Simulation summary

CsAgZrTe3 (P21/m) by derived from HSE06, and from the study of doping limits (r2SCAN+rVV10, against HSE06's band edges) => energy span from the hole-doping limit to the electron-doping limit 1.55 eV
GaPdMgLi (F-43m) by r2SCAN+rVV10 => modulus of rigidity 41 GPa, modulus of elasticity 106 GPa